Calculated properties

Compound	Functional	Remark	Result
non-crystalline titanium tantalum zirconium oxide (Ti₀.₇₁Ta₀.₁₆Zr₀.₁₃O₂.₀₈)	r²SCAN+rVV10	a learned potential made the glass; this method failed its lab check; its conductivities tend to be low	AF thermal conductivity at 100 K 0.452 W/(m·K); AF thermal conductivity at 150 K 0.661 W/(m·K); AF thermal conductivity at 200 K 0.815 W/(m·K); AF thermal conductivity at 250 K 0.928 W/(m·K); AF thermal conductivity at 400 K 1.11 W/(m·K); AF thermal conductivity at 500 K 1.17 W/(m·K)
non-crystalline hafnium zirconium yttrium oxide (Hf₀.₄₄Zr₀.₃₈Y₀.₁₈O₁.₉₁)	r²SCAN+rVV10	a learned potential made the glass; this method failed its lab check; its conductivities tend to be low	AF thermal conductivity at 600 K 1.05 W/(m·K)